Simulation summary

| Crystal | Symmetry | System | Functional | Remark | Theoretical VBM–CBM gap [eV] | experiment |
|---|---|---|---|---|---|---|
| η-Sn<sub>4</sub>Au | Ccce | starting from the Aba2 structure | PBEsol | - | 0.00 | - |
| Si2CO6 | C2 | +1.5% biaxial strain in the (001) plane, other dimensions held | r²SCAN+D3(BJ) | - | 7.03 | - |
| ordered Ti<sub>0.75</sub>Hf<sub>0.25</sub>C | Cmmm | - | r2SCAN | - | 0.00 | - |
| C3Ge12Si | R3m | - | PBEsol | - | 0.00 | - |
| CdCu<sub>2</sub>SiSe<sub>2</sub>Te<sub>2</sub> | C2 | - | mBEEF | - | 0.83 | - |
| chalcopyrite GaCuTe<sub>2</sub> | - | - | GW (G₀W₀@HSE06) | - | 1.43 | band gap = 1.23 eV (chalcopyrite) |
| NbSiSe | P4/nmm | (001) plane strained biaxially by -0.8% | LDA | - | 0.00 | - |
| Mg<sub>6</sub>Pb<sub>2</sub>Se<sub>4</sub>Te<sub>3</sub>S | Fmm2 | (001) plane strained biaxially by -1% | HSE06 | - | 1.90 | - |
| tin bismuth niobium oxide (Sn<sub>2</sub>BiNbO<sub>6</sub>) | R3 | - | LC-ωPBE | - | 7.18 | - |
| hexagonal Gd<sub>2</sub>O<sub>3</sub> | - | (10-10) plane strained biaxially by +0.5% | SOGGA11 | - | 3.03 | unstrained Gd2O3 (Ia-3): band gap = 5.3 eV (approximate) |
| intermetallic TiRu<sub>6</sub>Al | Pmm2 | - | HSE06 | - | 0.00 | - |
| C<sub>2</sub>N<sub>4</sub>O<sub>4</sub>Te<sub>3</sub> | C2/c | at 1.5 gigapascals | HSE06+D3 | - | 1.05 | - |
| K<sub>2</sub>SeCl<sub>2</sub>Br<sub>4</sub> | I4/m | - | r²SCAN0 | - | 3.43 | - |
| platinum silver nickel silicide (Pt<sub>2</sub>AgNiSi<sub>4</sub>) | Pm | (001) plane strained biaxially by -1.5% | PBEsol | - | 0.00 | - |
| Be<sub>2</sub>Cd<sub>5</sub>Se<sub>2</sub>Te<sub>5</sub> | R3m | - | HSE06 | - | 1.42 | - |
| intermetallic Fe<sub>3</sub>CoPdMn | P3m1 | at 20 gigapascals | HSE06 | - | 0.00 | - |
| CaPdS2O | Cmcm | - | PBEsol | - | 0.00 | - |
| C<sub>14</sub>H<sub>8</sub>Fe<sub>2</sub>N<sub>6</sub>O<sub>4</sub>S<sub>4</sub> | P-1 | at 6 gigapascals | HSE06+D3 | - | 2.70 | - |
| SnGe<sub>2</sub>SeTe<sub>2</sub> | Cm | - | HSE06@PBE | - | 0.62 | - |
| Sr<sub>12</sub>Si<sub>3</sub>GeO<sub>4</sub> | Pm | - | HSE06 | - | 0.84 | - |
| C<sub>4</sub>H<sub>12</sub>Br<sub>4</sub>FeAs | F-43m | at 2 gigapascals | evGW0@r²SCAN | - | 5.35 | - |
| InGa6N4As3 | R3m | - | r²SCAN+SOC | - | 0.00 | - |
| SrPbPBr | R3m | - | DSH | - | 2.20 | - |
| D022 Pt<sub>3</sub>V | I4/mmm | - | HSE06 | - | 0.00 | - |
| La3RhTe2 | I4/mmm | on the lattice of La3RhSe2 | TM | - | 0.00 | - |
| CsIF<sub>6</sub> | R-3m | - | PBEsol | doubtful: two programs disagree under PBEsol | 3.89 | - |
| intermetallic WAl<sub>5</sub> | R32 | - | LAK | - | 0.00 | - |
| Na<sub>2</sub>GeMoN<sub>4</sub> | I-4 | - | HSE06 | - | 2.93 | - |
| C5H7N11O6 | P-1 | at 2 GPa | DD-PBE0 | - | 4.39 | - |
| PbGe<sub>3</sub>O<sub>8</sub> | C2/m | - | BLYP | - | 0.17 | - |
| NbSe<sub>2</sub>Cl<sub>2</sub> | - | two-dimensional crystal, in-plane uniaxial ε = -2%, ⊥ shortest lattice translation | GW (G₀W₀@r²SCAN) | - | 3.12 | - |
| intermetallic LaAgGa | P6<sub>3</sub>/mmc | - | HISS | - | 0.00 | - |